r2SCAN ΔSCF on r2SCAN+rVV10 geometries gives an O atom (in C4H9O; bonded to C, and to Hf of the surface) of reacted tBuOH (split into C4H9O (on Hf) and H (on O)) on clean monoclinic HfO₂(-111) surface (coverage 0.76 per nm²) (remark: its lab check passed, but had no case like this; other products may be lower) an O 1s core-level binding energy (CLBE, from the surface's pre-adsorption vacuum level, aligned to one measured peak) of 535.59 eV, an O 1s core-level shift with respect to the substrate line of 0.11 eV, an initial-state part of BE(O 1s) − BE(substrate O 1s) of -0.45 eV and a ΔBE_final(O 1s) vs. substrate peak of 0.56 eV.
r2SCAN ΔSCF on r2SCAN+rVV10 geometries gives a surface O atom (bonded to 2 H and Zn; donating an H bond to Cl, donating an H bond to O; 0.7 Å above the adsorbate-free surface's top heavy atom) beside reacted SiHCl3 (split into Cl2HSi (on O) and Cl (on Zn)) on hydroxyl-covered wurtzite-type ZnO(0001) bearing 5.6 bridge-bonded OH groups per square nanometer (coverage 0.92 per nm²) (remark: its lab check passed, but had no case like this; the slab has an unscreened polarization field; the slab's own field lowers the top's lines by roughly 0.2 eV against the substrate's; other products may be lower) an O 1s core-level binding energy (CLBE, from the surface's pre-adsorption vacuum level, aligned to one measured peak) of 536.33 eV, an O 1s core-level shift with respect to the substrate line of 3.05 eV and an initial-state part of BE(O 1s) − BE(substrate O 1s) of 1.21 eV.
PBEsol ΔSCF on r2SCAN+rVV10 geometries gives an O atom (in C4H10AlO; bonded to C and Al; accepting 2 H bonds from O) of the adsorbed product of the step O-H* + AlMe2(OiPr) → O-AlMe(OiPr)* + CH4 on a-SiO₂ functionalized with OH at 4.1 groups/nm² (coverage 0.69 per nm²) (remark: its lab check passed, but had no case like this; one small patch, and a learned potential made the glass; the surface is metastable, as it has a lower form; the product may have lower forms) an O 1s core-level binding energy (CLBE, from the surface's pre-adsorption vacuum level, aligned to one measured peak) of 537.18 eV and an O 1s core-level shift with respect to the substrate line of -0.98 eV.